Simulation summary

Task: estimate the VASP (PBEsol with hybrid band edges) result for ZnTe, doped with 10^16.8 cm⁻³ Li, grown at 1000 °C with anion share 0.98.
Answer: log10 of the holes per cm³ 17.89, log10 of the compensating charge per cm³ 15.74 and supersaturation -1.07 eV

Q: What does our DFT code (r2SCAN) give for silicon with gallium and phosphorus concentrations of 10^19.75 and 10^16 cm⁻³ respectively, grown at 1200 °C under a hydrogen partial pressure of 10^−4 bar and post-annealed at 600 °C?
A: The log10 of the holes per cm³ is 19.75, the log10 of the solubility per cm³ is 20.51 and the supersaturation is -0.378 eV.

Task: estimate the HSE (33% exact exchange) defect energies in mass action result for GaP doped to 10^17.75 cm⁻³ with carbon and heat-treated at 500 °C following growth at 1000 °C in 10^−2 bar of hydrogen with the anion chemical potential a fraction 0 of the way from the anion-poor to the anion-rich limit.
Answer: log10 of the holes per cm³ 17.68, log10 of the compensating charge per cm³ 15.1 and supersaturation 0.759 eV

Q: What does our DFT code (r2SCAN) give for a crystal of CdTe with arsenic doping of 10^18.5 per cm³, thermally annealed at 375 °C following 900 °C growth at anion share 0.1 under hydrogen at 10^0 bar?
A: The log10 of the holes per cm³ is 18.30, the log10 of the compensating charge per cm³ is 15.99 and the supersaturation is -0.656 eV.